DFT results

Task: estimate the RPBE ΔSCF on r2SCAN+rVV10 geometries result for an O atom (in C3NiO3; bonded to C; O-C 1.17 Å; one of 2 alike) of reacted Ni(CO)4 (split into C3NiO3 (on Al and Ni) and CO (on Ni)) on bare NiAl(110) (coverage 1.08 per nm²) (remark: its lab check passed, but had no case like this; other products may be lower).
Answer: oxygen 1s electron binding energy below the Fermi level after calibration against a single experimental peak 531.36 eV

Task: estimate the r2SCAN+rVV10 result for ZnMe2 adsorbed on bare Cu(111) (coverage 1.14 per nm², reacted: split into ZnCH3 (on Cu) and CH3 (on Cu), 1 Zn-C bond opened).
Answer: shortest Zn_ads–Cu_surf bond distance 2.46 Å and shortest C_ads–Cu_surf bond distance 2.19 Å

Task: estimate the HSE06+D3(BJ)//r2SCAN+rVV10 result for W_n (n = 2) on an α-cristobalite SiO2(101) slab carrying 4.9 surface Si-CH3 units per nm² (lowest-energy isomer identified, without surface reaction) (remark: the same calculation in r2SCAN+rVV10 missed its lab check).
Answer: binding energy per atom relative to free atoms (positive = bound) 2.16 eV

Task: estimate the r2SCAN+rVV10 result for the tetragonal (P42/nmc) phase of HfO2 with cation-site Ta on 3.12% of cation sites and anion-site N on 1.56% of anion sites (zero pressure, one Hf31TaO63N SQS) (remark: the tetragonal cell is distorted, and is tetragonal only on average; the atoms moved further after the cell was relaxed, which leaves some stress).
Answer: effective coordination number of Ta 4.8, average bond length of Ta 1.967 Å, effective coordination number of Hf 6.5, average bond length of Hf 2.127 Å, effective coordination number of O 3.2 and average bond length of O 2.123 Å